r²SCAN run on amorphous multicomponent oxide with In, Ga and Zn cations in a mole ratio of 5:1:3, O atom (bonded to 4 In; 3.98 Å from the defect) at an O vacancy holding two H (charge +2; as one H on metal and a hydroxyl; the missing O was bonded to 3 In and 1 Zn; nearest metals In at 2.0 Å, In at 2.5 Å, In at 2.6 Å, Zn at 2.6 Å and In at 3.6 Å) (remark: not checked against measurements; a learned potential made the glass; without the cell's charged background, about 0.2 eV higher per unit of positive charge; with the core hole its sign may differ) finished: ΔEB(O 1s, initial state) with respect to the pristine-film O average = 0.21 eV, initial-state O 1s core-level binding energy shift relative to the same atom in the defect-free structure = 0.12 eV
r²SCAN run on amorphous ternary oxide containing indium and zinc in a mole ratio of 1 to 3, O atom (bonded to 2 In and 3 Zn; 2.58 Å from the defect) at an O vacancy (charge 0; the missing O was bonded to 2 In and 2 Zn; nearest metals Zn at 1.5 Å, In at 1.9 Å, In at 2.4 Å, Zn at 2.6 Å and Zn at 3.0 Å) (remark: not checked against measurements; a learned potential made the glass; it may ionize in a larger cell; includes a lasting rearrangement of the glass; with the core hole its sign may differ) finished: ΔEB(O 1s, initial state) with respect to the pristine-film O average = 0.46 eV, initial-state O 1s core-level binding energy shift relative to the same atom in the defect-free structure = 0.17 eV
r²SCAN run on amorphous multicomponent oxide with In, Ga and Zn cations in a mole ratio of 4:2:3, O atom (bonded to 2 In, 1 Ga and 1 Zn; 2.77 Å from the defect) at an O vacancy (charge 0; the missing O was bonded to 3 In and 1 Zn; nearest metals In at 1.9 Å, In at 2.2 Å, Zn at 2.3 Å, In at 2.3 Å and Zn at 3.2 Å) (remark: not checked against measurements; a learned potential made the glass; it may ionize in a larger cell; with the core hole its sign may differ) finished: ΔEB(O 1s, initial state) with respect to the pristine-film O average = 0.15 eV, initial-state O 1s core-level binding energy shift relative to the same atom in the defect-free structure = 0.27 eV
r²SCAN run on InGaZnO4 in a low-density amorphous state at 5.53 g/cm³, O atom (bonded to 1 In, 1 Ga and 1 Zn; 2.63 Å from the defect) at interstitial H (charge -1; as H on metal; nearest metals Ga at 1.5 Å, Ga at 2.5 Å, Zn at 2.8 Å, Ga at 3.3 Å and Ga at 3.4 Å) (remark: not checked against measurements; a learned potential made the glass; usually not the lowest form at this charge; includes a lasting rearrangement of the glass; without the cell's charged background, about 0.2 eV higher per unit of positive charge; with the core hole its sign may differ) finished: ΔEB(O 1s, initial state) with respect to the pristine-film O average = -0.34 eV, initial-state O 1s core-level binding energy shift relative to the same atom in the defect-free structure = 0.05 eV